First-principles data

* Cd3HgZnS5 (R3m): GGA-PBEsol Debye temperature from elastic constants 218.9 K
* Ti4Ru5Sn (P4/mmm): GGA-PBEsol ΔE_f -0.64 eV/atom
* In₂Se (indium(I) selenide) (P-3m1), (10-10) surface plane, 10.5-Å-thick slab: LDA E_vac − E_F 3.74 eV
* ordered W₀.₂₅Mo₀.₇₅S₁.₅Te₀.₅ (P-6m2), neutral interstitial molybdenum, 36 atoms/cell: r2SCAN+rVV10 (remark: doubtful: the moment doesn't fit the electron count, so bands are partly filled on this k-mesh) net μ_spin per cell 0.559 Bohr magnetons, highest spin magnetic moment among all atomic sites 0.155 Bohr magnetons
* ordered KNaS₀.₅Se₀.₅ (P4mm), neutral potassium vacancy (13-fold site), 24-atom cell, μ_i = μ_i(pure element): LDA (remark: doubtful: it includes the strain energy of another functional's geometry) formation enthalpy 3.40 eV
* Nb₄W₃ (R-3m), (0001) surface plane, 6.5-Å-thick slab: PBEsol+DMFT theoretical electronic band gap 0.00 eV
* MoSi2-type Au₂Al: SevenNet-l3i5 (machine-learned potential) cell volume per atom 16.9 Å3/atom
* CuAl₂O₄ (copper aluminate) (I4₁/amd), silicon-for-aluminum substitution, 1 of 8 replaced: SevenNet-l3i5 (machine-learned potential) substitution energy 0.11 eV
* Rh₅Ni, slab cut parallel to the (110) plane, ~8 Å thick ({100} of the parent cubic lattice), outermost Ni replaced by Pt: HISS density of states within about 0.2 eV of the Fermi energy 1.188 states/eV per atom
* Ba₂AgO₆I (R-3), neutral barium vacancy, 40-atom cell, μ_i = μ_i(pure element): r2SCAN+D3(BJ)-ATM formation enthalpy 9.30 eV
* ScTi3Co4Ni4 (Cm): GGA-PBEsol density of states within about 0.4 eV of the Fermi energy 1.241 states/eV per atom, spin polarization around the Fermi energy -6.51 %, highest spin magnetic moment among all atomic sites 0.325 Bohr magnetons, mixing energy relative to ScTi₃Co₈ and ScTi₃Ni₈ in the R3m structure 14.97 meV atom⁻¹
* WRh₆Sn (P4/mmm), neutral tungsten vacancy, 32-atom cell, μ_i = μ_i(pure element): r2SCAN+SOC formation enthalpy 3.74 eV
* Y₃MnAl₃Si₂ (P-62m), (10-10) surface plane, 5.9-Å-thick slab: HSE (remark: not the ground state) magnetization M 0.46 Bohr magnetons per atom
* Nb₉Bi₂S₁₆ (C2/m), two solute atoms far from each other: SevenNet-0 (machine-learned potential) (remark: doubtful: it includes the strain energy of another functional's geometry) E_int of the pair (< 0 for attraction) -0.192 eV
* ZrPd2In, (110) film, about 9 Å thick, with Sn for the outermost In: r²SCAN E_vac − E_F 4.10 eV
* ZnAl (P4/mmm), (110) surface plane, 7.9-Å-thick slab: SOGGA E_vac − E_F 4.50 eV
* Cr2Se2ClI (Pmm2), sheet, 2 layers: MS-B86bl highest spin magnetic moment among all atomic sites 3.084 Bohr magnetons
* ordered Ge₀.₂₅Si₀.₇₅ (Cmcm), aluminum-for-germanium substitution, +2.4% (010) epitaxial strain, dopant fraction 1/8: GFN1-xTB (tight binding) theoretical highest occupied to lowest unoccupied eigenvalue gap 0.000 eV
* HfAuAl (P-6m2): SCAN+rVV10 (remark: doubtful) density of states within about 0.4 eV of the Fermi energy 0.463 states/eV per atom
* WRh₃Al₂ (P4/mmm), (110) surface plane, 12.1-Å-thick slab: vdW-DF-cx density of states within about 0.2 eV of the Fermi energy 0.447 states/eV per atom
* TaNbCo5Ni (P4/mmm), Cu substituting for Co (next to 8 Co and 4 Nb), 1 in 20: r²SCAN (remark: doubtful: the cells may be in different spin or electronic states, so their differences needn't come from the stated change) substitution energy -0.86 eV
* RbNiInCl₆ (P312), (11-20) surface plane, 6.3-Å-thick slab: r²SCAN magnetization M 0.22 Bohr magnetons per atom
* PbSn₂S₂Se (Cmc2₁), (110) surface plane, 5.7-Å-thick slab: r²SCAN valence band maximum below the vacuum level 5.04 eV
* LaIrSbO₆ (P312), fluorine-for-oxygen substitution, 1 of 18 replaced: BLYP (remark: doubtful: it includes the strain energy of another functional's geometry) substitution energy -0.96 eV
* 2H-tungsten telluride (P6₃/mmc), nanosheet, 4-layer slab: rev-vdW-DF2 EA 3.96 eV
* Ca₅Pd₂ (C2/c), (001) surface plane, 7.6-Å-thick slab: HSE (remark: doubtful: it includes the strain energy of another functional's geometry) E_surf 0.67 J/m^2
* HfTiNiSi₃ (Amm2), (010) surface plane, 5.6-Å-thick slab: GGA-PBEsol E_vac − E_F 4.45 eV
* TaMo₃ (P4/mmm), neutral molybdenum vacancy (site 3 of 4), 32 atoms/cell: BEEF-vdW density of states within about 0.4 eV of the Fermi energy 0.706 states/eV per atom
* ordered ZnSe₀.₂Te₀.₈ (Cm), neutral zinc on the tellurium site (site 4 of 4), 30 atoms/cell: r²SCAN theoretical largest energy gap near the Fermi level 0.666 eV, theoretical highest occupied to lowest unoccupied eigenvalue gap 0.666 eV
* Sc3Rh2Al (P4/mmm), (110) surface, 9.1 Å film: HSE E_vac − E_F 3.97 eV
* tetragonal perovskite cesium strontium chloride, (100) surface plane, 3.9-Å-thick slab: PET-OMAD-S (machine-learned potential) E_surf 0.25 J/m^2
* Ti₉VSi₆ (P312), neutral interstitial titanium, 32 atoms/cell: BLYP density of states within about 0.4 eV of the Fermi energy 0.738 states/eV per atom